Simulation summary

HfZrO4 (Pc), Si–Al defect pair (Si_Hf–Al_Zr), polar orthorhombic phase, Hf and Zr in alternate (001) planes, charge 0, spin 1/2, about C1 symmetry, nucleus: Zr with 7 O at 2.03 to 2.33 Å, 3.58 Å from the atom with the most spin | PBEsol on HSE06 geometries (remark: a lower, rearranged state exists) | e²qQ/h (⁹¹Zr): -33.7 MHz | net unpaired spin inside the atomic Voronoi polyhedron: -0.001 electrons
m-ZrO2, Ti–Ca defect pair (Ti_Zr–Ca_Zr), charge -1, spin 1/2, about C1 symmetry, nucleus: Zr with 7 O at 1.99 to 2.35 Å, 2.19 Å from the atom with the most spin | r2SCAN on HSE06 geometries (remark: this charge is never the stable one) | e²qQ/h (⁹¹Zr): -39.1 MHz | net unpaired spin inside the atomic Voronoi polyhedron: -0.015 electrons